(100) AsIrTe surface in Pmn2_1, No. 31, 9.8-Å-thick slab; r²SCAN; work function: 4.97 eV
(0001) Ba6CaSr8 surface in R-3, No. 148, 8.5-Å-thick slab; sX-LDA; work function: 2.62 eV
(100) Ge2NbTi2 surface in P4/mbm, No. 127, 10.2-Å-thick slab; GGA-PBEsol; work function: 4.23 eV
(110) GaRuV surface in I4mm, No. 107, 10.6-Å-thick slab; r²SCAN; work function: 4.76 eV
(11-20) Au3Sr surface in R-3m, No. 166, 4.7-Å-thick slab; AM05; work function: 4.37 eV
SrAu5Ga in I-4m2, (100) surface, 3.6 Å film; GGA-PBEsol; work function: 4.99 eV
InPt3Rh, (001) film, ~8 Å thick ({110} of the parent tetragonal lattice), outermost In replaced by Al; HISS+SOC; work function: 5.20 eV
(11-20) Fe2MnNi surface in P-6m2, No. 187, 3.7-Å-thick slab; HSE (remark: doubtful); work function: 3.54 eV
(010) Hf2N6ScZr3 surface in C2/m, No. 12, 4.8-Å-thick slab; GGA-PBEsol; work function: 3.40 eV
(110) CaMg3Sr2 surface in P4/mmm, No. 123, 5.7-Å-thick slab; r²SCAN; work function: 2.72 eV
(010) AgMo6 surface in Fmmm, No. 69, 10.9-Å-thick slab; r²SCAN+SOC; work function: 4.54 eV
(110) AuS4V2 surface in Imm2, No. 44, 6.1-Å-thick slab; rMS-RPBEl; work function: 4.76 eV
(100) Cu2MoTi5 surface in I4/mmm, No. 139, 6.7-Å-thick slab; HSE; work function: 4.23 eV
(10-10) CoIr2Sc3 surface in P-3m1, No. 164, 7.7-Å-thick slab; r²SCAN (remark: doubtful); work function: 3.35 eV
HfZrTi2N4 in P4mm, (110) surface, 6.6 Å film; LDA; work function: 2.67 eV
(10-11) IrPt surface in R-3m, No. 166, 4.7-Å-thick slab; r²SCAN; work function: 5.56 eV